Calculated properties

Calculations on Ir₃Co(112̄0) in R3̄m, #166 (t_film = 8.0 Å) with BEEF-vdW yield a calculated band-gap energy of 0.00 eV.
Calculations on ScCoBN(100) in P4/nmm, #129 (t_film = 4.9 Å) with r2SCAN yield an average nearest-neighbor distance of 1.750 angstrom, a vertical distance between the film's topmost and bottommost nuclei of 3.393 angstrom and a minimum interatomic distance of 1.401 angstrom.